HSE06 ΔSCF on r²SCAN+rVV10 geometries predicts that a surface Si atom (bonded to O and 2 Si, and to N of the adsorbate; 1.4 Å below the adsorbate-free surface's top heavy atom) beside reacted Sn(NMe2)4 (split into C6H19N3Sn (with H from the slab, on Si) and C2H6N (on Si)) on Si(100)-(2×1) with every dimer capped by one OH and one H, the OH groups aligned on one side of the row (surface coverage 0.85 nm⁻²) (remark: its lab check passed, but had no case like this; other products may be lower) has a Si 2p3/2 BE (vs. E_vac of the adsorbate-free surface, one-point calibration to experiment) of 105.07 eV and a binding energy offset of the silicon 2p3/2 photoemission peak from the substrate's own peak of 1.38 eV.
r²SCAN ΔSCF on r²SCAN+rVV10 geometries predicts that a surface Si atom (bonded to 3 O, and to O of the adsorbate; 1.5 Å below the adsorbate-free surface's top heavy atom) beside reacted hexafluoroacetylacetone (enol) (split into C5HF6O2 (on Si) and H (on O)) on dried amorphous SiO2, with strained, exposed Si and 1.4 free OH per nm² (coverage 0.69 per nm²) (remark: its lab check passed, but had no case like this; one small patch, and a learned potential made the glass; the surface is metastable, as it has a lower form; other products may be lower) has a Si 2p3/2 BE (vs. E_vac of the adsorbate-free surface, one-point calibration to experiment) of 109.24 eV, a binding energy offset of the silicon 2p3/2 photoemission peak from the substrate's own peak of 0.43 eV, an initial-state part of BE(Si 2p3/2) − BE(substrate Si 2p3/2) of 0.44 eV and a final-state contribution to the Si 2p3/2 core-level shift relative to the substrate peak of -0.01 eV.